[r2SCAN+rVV10] a 4-atom Ni cluster on bare cubic TaN(100), distorted, lowest form found, unreacted with the surface (remark: this method missed its lab check; a much lower form may have been missed; the slab's magnetism may be an artefact; a soft, vacancy-free slab, unlike the real crystal; the flat form isn't level): binding energy per atom against isolated adatoms (positive if bound) = 0.62 eV, energy to detach one atom as an isolated adatom = 0.76 eV, energy per atom relative to the bulk metal = 1.06 eV, binding energy per atom against free atoms (positive if bound) = 3.79 eV, energy to split into adsorbed clusters of 2 and 2 atoms = 0.45 eV
[r2SCAN+rVV10] Rh_6 on hydroxylated α-Al2O3(0001) (15.3 bridging OH nm⁻²), most stable configuration found, no reaction with the surface (remark: this method missed its lab check): binding energy per atom against isolated adatoms (positive if bound) = 2.15 eV, energy to detach one atom as an isolated adatom = 2.83 eV, energy per atom relative to the bulk metal = 2.53 eV, binding energy per atom against free atoms (positive if bound) = 3.25 eV, energy to split into adsorbed clusters of 4 and 2 atoms = 3.90 eV, energy to split into adsorbed clusters of 3 and 3 atoms = 4.21 eV
[r2SCAN+rVV10] adsorbed W cluster of size n = 3 on Si(111) whose top Si atoms each carry one H, lowest energy found, reactions with the surface allowed (remark: this method missed its lab check; it reacts with the surface, and a lower structure may well be missing): binding energy per atom against isolated adatoms (positive if bound) = 0.77 eV, energy per atom relative to the bulk metal = 2.88 eV, binding energy per atom against free atoms (positive if bound) = 5.47 eV
[PBEsol] Mn_5 on single-layer WS2, most stable configuration found, no reaction with the surface (remark: the same calculation in r2SCAN+rVV10 missed its lab check): binding energy per atom against isolated adatoms (positive if bound) = 1.29 eV, energy to detach one atom as an isolated adatom = 1.96 eV, binding energy per atom against free atoms (positive if bound) = 2.31 eV